Computed values

[r²SCAN+rVV10] ordered GeSe₀.₇₅S₀.₂₅ in No. 2, K_Ge, an ordered alloy, on the 2i site with 1 S + 2 Se neighbours at a mean 2.53 Å: d_NN(K–S) at q = -1 = 3.08 Å, K displacement from the ideal lattice site, charge state -1 = 0.54 Å